{"formula": "CuAsTeO6", "sg": "P-31c", "xc": "r2SCAN+U", "interband absorption onset energy [eV]": 0.79, "solar absorptance αs (opaque) [%]": 85, "visible light transmission (VLT) through a 10 nm film [%]": 81, "width of the hyperbolic region [eV]": 0.00, "interband ε2 averaged over 800–2500 nm": 1.3}
{"formula": "CuAlCr4Te8", "sg": "F-43m", "xc": "HSE06", "theoretical lowest direct bandgap [eV]": 0.85}
{"formula": "SrAcAl3O7", "sg": "Cmm2", "xc": "r2SCAN shifted to the HSE06 gap", "long-wavelength limit of the optical refractive index n∞": 1.72, "ε_inf": 2.95, "589 nm refractive index": 1.73, "double refraction at long wavelengths": 0.017, "birefringence at 589 nm": 0.018, "reciprocal dispersive power": 58}
{"formula": "LiBrO4·H2O", "sg": "C2/c", "xc": "r2SCAN shifted to the HSE06 gap", "n(589 nm) at 43° from the a axis": 1.67, "index of refraction along b at a wavelength of 589 nm": 1.68, "589 nm refractive index for polarization 21° off the c-axis": 1.69}
{"formula": "Ca2HfS4", "sg": "Pbam", "xc": "r2SCAN", "dE_g/dP [meV/GPa]": -44.4, "theoretical derivative of the band gap with respect to ln V [eV]": 2.80, "theoretical dE_g^dir/d ln V [eV]": 2.80, "inverse volume compressibility [GPa]": 63.1}
{"formula": "Cs2GeI2Br4", "sg": "I4/mmm", "xc": "HSE06", "theoretical electronic band gap [eV]": 0.9}
{"formula": "SrPdTl2", "sg": "Cmcm", "xc": "r2SCAN", "remark": "metallic, and in good metals electrons carry most of the heat", "Pugh's ductility index (B/G)": 4.12, "speed of sound (longitudinal) [km/s]": 2.49, "S-wave velocity VS [km/s]": 1.07, "Debye sound velocity vD [km/s]": 1.21, "Debye temperature θD [K]": 121, "minimum lattice thermal conductivity [W m-1 K-1]": 0.29}
{"formula": "Na2SiSe4", "sg": "C2/m", "xc": "HSE06", "theoretical lowest direct bandgap [eV]": 2.08, "theoretical E_gap with SO coupling [eV]": 1.74}
{"formula": "GdTlPo2", "sg": "R-3m", "xc": "r2SCAN+rVV10", "ΔE to next VB (same spin) [eV]": 0.70}
{"formula": "CsIrS2", "sg": "R-3m", "xc": "r2SCAN", "electron mass m* in the basal (ab) plane [mₑ]": 0.39, "electron effective mass along c [mₑ]": 0.64}
{"formula": "Y4Pt3", "sg": "R-3", "xc": "r2SCAN", "DOS at the Fermi level [per eV per atom]": 0.61}
{"formula": "Sr2AuSn3", "sg": "Fmmm", "xc": "r2SCAN", "L*": 75, "CIE 1976 a* coordinate": 0.00, "CIE 1976 b* coordinate": 3, "CIE 1976 a,b chroma": 3}
{"formula": "Yb4As2O", "sg": "I4/mmm", "xc": "r2SCAN", "reflectance at a wavelength of 450 nm [%]": 27, "reflectance at a wavelength of 550 nm [%]": 22, "reflectance at a wavelength of 633 nm [%]": 25, "reflectance at a wavelength of 650 nm [%]": 26}
{"formula": "La5YAs6", "sg": "C2/m", "xc": "r2SCAN+rVV10", "mean atomic volume [Å3/atom]": 29}
{"formula": "Fe4GeO8", "sg": "C2/m", "xc": "HSE06", "highest Fe on-site moment magnitude within atom-centered spheres [μB]": 3.99, "highest O on-site moment magnitude within atom-centered spheres [μB]": 0.13}
{"formula": "C5H13ClN2O2", "sg": "P21", "xc": "r2SCAN+rVV10 shifted to the HSE06 gap", "index of refraction along b at a wavelength of 589 nm": 1.59, "589 nm refractive index for polarization 19° off the c-axis": 1.62, "n(589 nm) at 26° from the a axis": 1.66}